Calculated properties

Task: estimate the SOGGA result for Ba2O8I3Br (C2) (remark: doubtful: it includes the strain energy of another functional's geometry).
Answer: BaO4Br2–BaO4I2 mixing energy (Ccce endmembers as reference) 0.848 meV/atom